When CaCu2SnSe4 in I-4 is calculated with MACE-MPA-0 (machine-learned potential), the wavenumber of the lowest-lying optical phonon at the Brillouin zone centre (negative if imaginary) is 49.07 cm⁻¹. When Hg3SSeTe in P3m1 (on the lattice of Cd3SSeTe) is calculated with Stillinger-Weber (force field), the wavenumber of the lowest-lying optical phonon at the Brillouin zone centre (negative if imaginary) is 35.54 cm⁻¹. When nickel disilicide in No. 225 (P = 8 GPa) is calculated with GGA-PBEsol, the wavenumber of the lowest-lying optical phonon at the Brillouin zone centre (negative if imaginary) is 339.2 cm⁻¹. We ran GGA-PBE on zinc-blende gallium(III) nitride ((001) in-plane biaxial strain of +1.5%, no out-of-plane cell relaxation) and found that its wavenumber of the lowest-lying optical phonon at the Brillouin zone centre (negative if imaginary) is 491.8 cm⁻¹, its ⟨ε∞⟩ is 6.385 and its long-wavelength index of refraction (isotropic average) is 2.527. In the lab, unstrained GaN (zincblende, F-43m) shows an electronic permittivity of 5.3 (300 K). In the lab, unstrained GaN (β, cubic, F-43m) shows a refractive index of 2.349 (single crystal, at 500 nm, 298 K).